| Crystal | System | Method | Remark | E$_{B}$(Zr 3d5/2) − E$_{B}$(substrate Zr 3d5/2) [eV] |
|---|---|---|---|---|
| bare monoclinic ZrO2(001) | surface Zr atom (bonded to 5 O; 0.9 Å below the surface's top heavy atom; one of 4 alike) | HSE06 ΔSCF on r2SCAN+rVV10 geometries | its lab check passed, but had no case like this; the surface is metastable, as it has a lower form; less sure for a transition metal in a compound | -0.03 |